First-principles data

| crystal | symmetry | functional | remark | heat of formation [eV/atom] |
|---|---|---|---|---|
| GaIn₄Sb₂As₃ | Cm | HSE06 | doubtful: it includes the strain energy of another functional's geometry | -0.31 |